Task: estimate the DFT (r2SCAN) result for Sc2CoRhGa4 (Amm2).
Answer: DOS(EF) 0.56 per eV per atom

Q: What does DFT (r2SCAN) give for rhombohedral PrCo12B6 (R-3m, rhombohedral)?
A: The DOS(EF) is 0.54 per eV per atom.

Q: What does DFT (r2SCAN) give for hexagonal Eu7Au3 (P6_3mc, hexagonal)?
A: The DOS(EF) is 1.09 per eV per atom.

Q: What does DFT (r2SCAN) give for Fe2ZrAl (Fm-3m)?
A: The DOS(EF) is 0.98 per eV per atom.

Task: estimate the DFT (r2SCAN) result for orthorhombic Pd7Se4 (P2_12_12, orthorhombic).
Answer: DOS(EF) 0.44 per eV per atom

Task: estimate the DFT (r2SCAN) result for cubic Ho4Ir7Ge6 (Im-3m, cubic).
Answer: DOS(EF) 0.30 per eV per atom

Q: What does DFT (r2SCAN) give for monoclinic NiSiSb (P2_1/c, monoclinic)?
A: The DOS(EF) is 0.11 per eV per atom.

Q: What does DFT (r2SCAN) give for Mg5In6 (C2/m)?
A: The DOS(EF) is 0.40 per eV per atom.